Computed values

double perovskite TaAlSr₂O₆, In atom occupying a Sr lattice site (In_Sr), 25% In by GGA-PBEsol → calculated highest occupied to lowest unoccupied eigenvalue gap 0.000 eV
trigonal Al₂In₂NP₃ in #156, neutral N vacancy (V_N), 32-atom cell by r²SCAN (remark: doubtful: the moment doesn't fit the electron count, so bands are partly filled on this k-mesh) → calculated highest occupied to lowest unoccupied eigenvalue gap 0.000 eV